* amorphous indium gallium zinc oxide with an atomic ratio of In:Ga:Zn = 4:1:1, Ga atom (neighbours O at 1.87, 1.92, 1.93, 1.93 and 2.00 Å; nearest metal In at 2.96 Å), defect-free quenched configuration #3: r²SCAN ΔSCF (remark: not checked against measurements; a learned potential made the glass) EB(Ga 2p) − ⟨EB(Ga 2p, defect-free film)⟩ -0.07 eV